Calculated properties

TPSS predicts that yttrium gallium nitride (YGaN2) [R-3m, No. 166] has a hole effective mass (harmonic mean over directions) of 0.648 m0, an elastic stiffness constant C11 of 305.6 GPa, an elastic stiffness constant C12 of 140.8 GPa, an elastic stiffness constant C13 of 95.53 GPa and an elastic stiffness constant C33 of 331.4 GPa.
GGA-PBEsol predicts that Sr2HfTiO6 [P4/mmm] (-3% uniaxial strain along [100]) has a cell volume per atom of 13 Å3/atom.
r²SCAN predicts that tungsten germanide (W5Ge3) [P6_3/mcm, No. 193] (+0.75% biaxial strain in the (0001) plane) has an electronic density of states near the Fermi level (within about 0.4 eV) of 0.668 states/eV per atom.
r²SCAN gives hafnium oxide (HfO2) [P4_2/nmc, No. 137] (+3% uniaxial strain along [001], other dimensions held) a calculated band gap of 4.9 eV. As measured, unstrained HfO2 (phase not stated) has a band gap of 5.68 eV (approximate value).